Calculated properties

SrIn2Se4 in Pnma | r2SCAN+rVV10 | formation energy -1.18 eV/atom
Rb4Mg4RhBi3 in C2/m, monoclinic | DFT (r2SCAN) | formation energy -0.39 eV/atom